Simulation summary

Task: estimate the HSE06 + spin-orbit coupling result for conduction electrons in monoclinic SrV2O2F8 [C2/m] (remark: The electrons are so heavy that they may hop rather than move in bands, which the calculation assumes).
Answer: Seebeck coefficient at 600 K (doping 1e+18 per cm³) -837 μV/K, Seebeck coefficient at 600 K (doping 1e+19 per cm³) -638 μV/K, Seebeck coefficient at 600 K (doping 1e+20 per cm³) -440 μV/K and Seebeck coefficient at 600 K (doping 1e+21 per cm³) -240 μV/K

Task: estimate the r2SCAN + spin-orbit coupling result for mobile holes (h⁺) in stannite Ag2CdGeSe4 (remark: The undoped crystal's own electrons and holes change the coefficient by 10 μV/K or more up to 10¹⁹ per cm³ at 600 K and up to 10²⁰ at 900 K, and the second set's often at heavier doping and lower temperature too. Those values, of which some even have their sign reversed, hang on the gap, and on giving electrons and holes the same relaxation time. r2SCAN usually makes a gap too narrow. HSE06 gives these bands a gap of 0.81 eV).
Answer: Seebeck coefficient at 600 K (doping 1e+18 per cm³) -85 μV/K, Seebeck coefficient at 600 K (doping 1e+19 per cm³) 394 μV/K, Seebeck coefficient at 600 K (doping 1e+20 per cm³) 273 μV/K and Seebeck coefficient at 600 K (doping 1e+21 per cm³) 128 μV/K

Q: What does r2SCAN + spin-orbit coupling give for conduction electrons in orthorhombic Ga4BiAs3 [Amm2] (remark: The undoped crystal's own electrons and holes change the coefficient by 10 μV/K or more up to 10¹⁹ per cm³ at 300 K, up to 10¹⁹ at 600 K and up to 10²⁰ at 900 K, and the second set's often at heavier doping and lower temperature too. Those values hang on the overlap, and on giving electrons and holes the same relaxation time. r2SCAN can close a real gap. HSE06 gives these bands a gap of 0.04 eV)?
A: The Seebeck coefficient at 600 K (doping 1e+18 per cm³) is -23 μV/K, the Seebeck coefficient at 600 K (doping 1e+19 per cm³) is -52 μV/K and the Seebeck coefficient at 600 K (doping 1e+20 per cm³) is -120 μV/K.

Task: estimate the r2SCAN + spin-orbit coupling result for electrons in Mg5CdS6 [C2/m].
Answer: Seebeck coefficient at 600 K (doping 1e+18 per cm³) -554 μV/K, Seebeck coefficient at 600 K (doping 1e+19 per cm³) -357 μV/K, Seebeck coefficient at 600 K (doping 1e+20 per cm³) -173 μV/K and Seebeck coefficient at 600 K (doping 1e+21 per cm³) -47 μV/K

Task: estimate the r2SCAN + spin-orbit coupling result for conduction electrons in rhombohedral CaBi2Se4 [R-3m] (remark: The undoped crystal's own electrons and holes change the coefficient by 10 μV/K or more up to 10¹⁸ per cm³ at 600 K and up to 10¹⁹ at 900 K, and the second set's often at heavier doping and lower temperature too. Those values hang on the gap, and on giving electrons and holes the same relaxation time. r2SCAN usually makes a gap too narrow. HSE06 gives these bands a gap of 0.58 eV).
Answer: Seebeck coefficient at 600 K (doping 1e+18 per cm³) -357 μV/K, Seebeck coefficient at 600 K (doping 1e+19 per cm³) -219 μV/K and Seebeck coefficient at 600 K (doping 1e+20 per cm³) -86 μV/K

Task: estimate the r2SCAN + spin-orbit coupling result for mobile holes (h⁺) in cubic SrSnF6 [Fm-3m] (remark: The holes are so heavy that they may hop rather than move in bands, which the calculation assumes).
Answer: Seebeck coefficient at 600 K (doping 1e+18 per cm³) 893 μV/K, Seebeck coefficient at 600 K (doping 1e+19 per cm³) 695 μV/K, Seebeck coefficient at 600 K (doping 1e+20 per cm³) 496 μV/K and Seebeck coefficient at 600 K (doping 1e+21 per cm³) 297 μV/K

Q: What does r2SCAN + spin-orbit coupling give for electrons in Cu2ZnSiS4 [Pmn21]?
A: The Seebeck coefficient at 600 K (doping 1e+18 per cm³) is -439 μV/K, the Seebeck coefficient at 600 K (doping 1e+19 per cm³) is -252 μV/K, the Seebeck coefficient at 600 K (doping 1e+20 per cm³) is -139 μV/K and the Seebeck coefficient at 600 K (doping 1e+21 per cm³) is -88 μV/K.

Q: What does HSE06 + spin-orbit coupling give for mobile holes (h⁺) in tetragonal AgMgInF6 [P4_2nm]?
A: The Seebeck coefficient at 600 K (doping 1e+18 per cm³) is 832 μV/K, the Seebeck coefficient at 600 K (doping 1e+19 per cm³) is 634 μV/K, the Seebeck coefficient at 600 K (doping 1e+20 per cm³) is 435 μV/K and the Seebeck coefficient at 600 K (doping 1e+21 per cm³) is 232 μV/K.

Task: estimate the HSE06 + spin-orbit coupling result for mobile holes (h⁺) in tetragonal BaAgSF [P4/nmm].
Answer: Seebeck coefficient at 600 K (doping 1e+18 per cm³) 690 μV/K, Seebeck coefficient at 600 K (doping 1e+19 per cm³) 491 μV/K, Seebeck coefficient at 600 K (doping 1e+20 per cm³) 293 μV/K and Seebeck coefficient at 600 K (doping 1e+21 per cm³) 100 μV/K

Task: estimate the HSE06 + spin-orbit coupling result for mobile holes (h⁺) in trigonal ZnVAsO6 [P-31c].
Answer: Seebeck coefficient at 600 K (doping 1e+18 per cm³) 790 μV/K, Seebeck coefficient at 600 K (doping 1e+19 per cm³) 592 μV/K, Seebeck coefficient at 600 K (doping 1e+20 per cm³) 393 μV/K and Seebeck coefficient at 600 K (doping 1e+21 per cm³) 196 μV/K

Q: What does HSE06 + spin-orbit coupling give for holes in In2S3 [Imm2]?
A: The Seebeck coefficient at 600 K (doping 1e+18 per cm³) is 672 μV/K, the Seebeck coefficient at 600 K (doping 1e+19 per cm³) is 474 μV/K, the Seebeck coefficient at 600 K (doping 1e+20 per cm³) is 276 μV/K and the Seebeck coefficient at 600 K (doping 1e+21 per cm³) is 94 μV/K.

Task: estimate the r2SCAN + spin-orbit coupling result for electrons in La2Zr2O7 [Fd-3m].
Answer: Seebeck coefficient at 600 K (doping 1e+18 per cm³) -680 μV/K, Seebeck coefficient at 600 K (doping 1e+19 per cm³) -482 μV/K, Seebeck coefficient at 600 K (doping 1e+20 per cm³) -294 μV/K and Seebeck coefficient at 600 K (doping 1e+21 per cm³) -149 μV/K

Q: What does HSE06 + spin-orbit coupling give for electrons in HgGaSbTe [R3m]?
A: The Seebeck coefficient at 600 K (doping 1e+18 per cm³) is -90 μV/K and the Seebeck coefficient at 600 K (doping 1e+19 per cm³) is -78 μV/K.

Task: estimate the r2SCAN + spin-orbit coupling result for mobile holes (h⁺) in monoclinic RbNaTiO3 [C2/c].
Answer: Seebeck coefficient at 600 K (doping 1e+18 per cm³) 840 μV/K, Seebeck coefficient at 600 K (doping 1e+19 per cm³) 642 μV/K, Seebeck coefficient at 600 K (doping 1e+20 per cm³) 444 μV/K and Seebeck coefficient at 600 K (doping 1e+21 per cm³) 250 μV/K

Q: What does HSE06 give for mobile holes (h⁺) in orthorhombic La5B4N9 [Pbcm]?
A: The Seebeck coefficient at 600 K (doping 1e+18 per cm³) is 672 μV/K, the Seebeck coefficient at 600 K (doping 1e+19 per cm³) is 474 μV/K, the Seebeck coefficient at 600 K (doping 1e+20 per cm³) is 278 μV/K and the Seebeck coefficient at 600 K (doping 1e+21 per cm³) is 92 μV/K.

Task: estimate the r2SCAN + spin-orbit coupling result for conduction electrons in tetragonal BaTiO3.
Answer: Seebeck coefficient at 600 K (doping 1e+18 per cm³) -627 μV/K, Seebeck coefficient at 600 K (doping 1e+19 per cm³) -429 μV/K, Seebeck coefficient at 600 K (doping 1e+20 per cm³) -236 μV/K and Seebeck coefficient at 600 K (doping 1e+21 per cm³) -69 μV/K

Q: What does r2SCAN + spin-orbit coupling give for holes in CaCdGe [P-62m] (remark: The undoped crystal's own electrons and holes change the coefficient by 10 μV/K or more up to 10²⁰ per cm³ at 300 K, up to 10²⁰ at 600 K and up to 10²⁰ at 900 K, and the second set's often at heavier doping and lower temperature too. Those values, of which some even have their sign reversed, hang on the overlap, and on giving electrons and holes the same relaxation time. r2SCAN can close a real gap. HSE06 gives these bands no gap)?
A: The Seebeck coefficient at 600 K (doping 1e+18 per cm³) is -65 μV/K, the Seebeck coefficient at 600 K (doping 1e+19 per cm³) is -61 μV/K, the Seebeck coefficient at 600 K (doping 1e+20 per cm³) is -19 μV/K and the Seebeck coefficient at 600 K (doping 1e+21 per cm³) is 42 μV/K.

Task: estimate the r2SCAN + spin-orbit coupling result for conduction electrons in tetragonal Sc2WO6 [P4_2/mnm].
Answer: Seebeck coefficient at 600 K (doping 1e+18 per cm³) -730 μV/K, Seebeck coefficient at 600 K (doping 1e+19 per cm³) -532 μV/K, Seebeck coefficient at 600 K (doping 1e+20 per cm³) -334 μV/K and Seebeck coefficient at 600 K (doping 1e+21 per cm³) -140 μV/K

Task: estimate the r2SCAN + spin-orbit coupling result for mobile holes (h⁺) in monoclinic Pb2Te3 [C2/c] (remark: The undoped crystal's own electrons and holes change the coefficient by 10 μV/K or more up to 10¹⁸ per cm³ at 300 K, up to 10¹⁹ at 600 K and up to 10²⁰ at 900 K, and the second set's often at heavier doping and lower temperature too. Those values hang on the gap, and on giving electrons and holes the same relaxation time. r2SCAN usually makes a gap too narrow. HSE06 gives these bands a gap of 0.42 eV).
Answer: Seebeck coefficient at 600 K (doping 1e+18 per cm³) 24 μV/K, Seebeck coefficient at 600 K (doping 1e+19 per cm³) 257 μV/K, Seebeck coefficient at 600 K (doping 1e+20 per cm³) 222 μV/K and Seebeck coefficient at 600 K (doping 1e+21 per cm³) 76 μV/K

Task: estimate the HSE06 + spin-orbit coupling result for conduction electrons in tetragonal Ag3CuIn4Te8 [P-4].
Answer: Seebeck coefficient at 600 K (doping 1e+18 per cm³) -273 μV/K, Seebeck coefficient at 600 K (doping 1e+19 per cm³) -114 μV/K and Seebeck coefficient at 600 K (doping 1e+20 per cm³) -59 μV/K

Q: What does HSE06 + spin-orbit coupling give for mobile holes (h⁺) in orthorhombic RbOH [Cmc2_1]?
A: The Seebeck coefficient at 600 K (doping 1e+18 per cm³) is 776 μV/K, the Seebeck coefficient at 600 K (doping 1e+19 per cm³) is 578 μV/K, the Seebeck coefficient at 600 K (doping 1e+20 per cm³) is 381 μV/K and the Seebeck coefficient at 600 K (doping 1e+21 per cm³) is 202 μV/K.

Q: What does HSE06 + spin-orbit coupling give for electrons in Sr5CaAl2O8F2 [Fmm2]?
A: The Seebeck coefficient at 600 K (doping 1e+18 per cm³) is -467 μV/K, the Seebeck coefficient at 600 K (doping 1e+19 per cm³) is -272 μV/K and the Seebeck coefficient at 600 K (doping 1e+20 per cm³) is -105 μV/K.

Q: What does HSE06 + spin-orbit coupling give for conduction electrons in monoclinic KOH [P2_1/c]?
A: The Seebeck coefficient at 600 K (doping 1e+18 per cm³) is -484 μV/K, the Seebeck coefficient at 600 K (doping 1e+19 per cm³) is -288 μV/K and the Seebeck coefficient at 600 K (doping 1e+20 per cm³) is -116 μV/K.

Task: estimate the HSE06 + spin-orbit coupling result for holes in RbLi(NH2)2 [Pnma].
Answer: Seebeck coefficient at 600 K (doping 1e+18 per cm³) 743 μV/K, Seebeck coefficient at 600 K (doping 1e+19 per cm³) 544 μV/K, Seebeck coefficient at 600 K (doping 1e+20 per cm³) 346 μV/K and Seebeck coefficient at 600 K (doping 1e+21 per cm³) 153 μV/K

Task: estimate the r2SCAN + spin-orbit coupling result for conduction electrons in monoclinic Ba3B6O11F2 [P2_1].
Answer: Seebeck coefficient at 600 K (doping 1e+18 per cm³) -535 μV/K, Seebeck coefficient at 600 K (doping 1e+19 per cm³) -338 μV/K, Seebeck coefficient at 600 K (doping 1e+20 per cm³) -156 μV/K and Seebeck coefficient at 600 K (doping 1e+21 per cm³) -45 μV/K

Q: What does r2SCAN + spin-orbit coupling give for conduction electrons in monoclinic Zn2TiF8 [C2/m] (remark: The electrons are so heavy that they may hop rather than move in bands, which the calculation assumes)?
A: The Seebeck coefficient at 600 K (doping 1e+18 per cm³) is -804 μV/K, the Seebeck coefficient at 600 K (doping 1e+19 per cm³) is -606 μV/K, the Seebeck coefficient at 600 K (doping 1e+20 per cm³) is -408 μV/K and the Seebeck coefficient at 600 K (doping 1e+21 per cm³) is -213 μV/K.

Q: What does r2SCAN + spin-orbit coupling give for mobile holes (h⁺) in hexagonal BaAl(BO3)F2 [P-62c] (remark: The holes are so heavy that they may hop rather than move in bands, which the calculation assumes)?
A: The Seebeck coefficient at 600 K (doping 1e+18 per cm³) is 846 μV/K, the Seebeck coefficient at 600 K (doping 1e+19 per cm³) is 647 μV/K, the Seebeck coefficient at 600 K (doping 1e+20 per cm³) is 449 μV/K and the Seebeck coefficient at 600 K (doping 1e+21 per cm³) is 248 μV/K.

Q: What does r2SCAN + spin-orbit coupling give for holes in Ga3VO7 [R3m]?
A: The Seebeck coefficient at 600 K (doping 1e+18 per cm³) is 789 μV/K, the Seebeck coefficient at 600 K (doping 1e+19 per cm³) is 590 μV/K, the Seebeck coefficient at 600 K (doping 1e+20 per cm³) is 393 μV/K and the Seebeck coefficient at 600 K (doping 1e+21 per cm³) is 202 μV/K.

Q: What does r2SCAN + spin-orbit coupling give for mobile holes (h⁺) in trigonal Ag2Sc2TiS6 [P-31m] (remark: The undoped crystal's own electrons and holes change the coefficient by 10 μV/K or more up to 10¹⁸ per cm³ at 600 K and up to 10¹⁹ at 900 K, and the second set's often at heavier doping and lower temperature too. Those values hang on the gap, and on giving electrons and holes the same relaxation time. r2SCAN usually makes a gap too narrow. HSE06 gives these bands a gap of 1.23 eV)?
A: The Seebeck coefficient at 600 K (doping 1e+18 per cm³) is 623 μV/K, the Seebeck coefficient at 600 K (doping 1e+19 per cm³) is 463 μV/K, the Seebeck coefficient at 600 K (doping 1e+20 per cm³) is 278 μV/K and the Seebeck coefficient at 600 K (doping 1e+21 per cm³) is 108 μV/K.

Q: What does HSE06 + spin-orbit coupling give for electrons in BaTa2O6 [Pmma]?
A: The Seebeck coefficient at 600 K (doping 1e+18 per cm³) is -619 μV/K, the Seebeck coefficient at 600 K (doping 1e+19 per cm³) is -421 μV/K, the Seebeck coefficient at 600 K (doping 1e+20 per cm³) is -226 μV/K and the Seebeck coefficient at 600 K (doping 1e+21 per cm³) is -64 μV/K.

Task: estimate the HSE06 + spin-orbit coupling result for mobile holes (h⁺) in chlorspodiosite (Ca2(PO4)Cl).
Answer: Seebeck coefficient at 600 K (doping 1e+18 per cm³) 748 μV/K, Seebeck coefficient at 600 K (doping 1e+19 per cm³) 550 μV/K, Seebeck coefficient at 600 K (doping 1e+20 per cm³) 351 μV/K and Seebeck coefficient at 600 K (doping 1e+21 per cm³) 149 μV/K

Q: What does r2SCAN + spin-orbit coupling give for holes in MgAgSb [F-43m] (remark: The undoped crystal's own electrons and holes change the coefficient by 10 μV/K or more up to 10²¹ per cm³ at 300 K, up to 10²¹ at 600 K and up to 10²¹ at 900 K, and the second set's often at heavier doping and lower temperature too. Those values hang on the overlap, and on giving electrons and holes the same relaxation time. r2SCAN can close a real gap. HSE06 gives these bands no gap)?
A: The Seebeck coefficient at 600 K (doping 1e+18 per cm³) is 0 μV/K, the Seebeck coefficient at 600 K (doping 1e+19 per cm³) is 0 μV/K, the Seebeck coefficient at 600 K (doping 1e+20 per cm³) is 2 μV/K and the Seebeck coefficient at 600 K (doping 1e+21 per cm³) is 16 μV/K.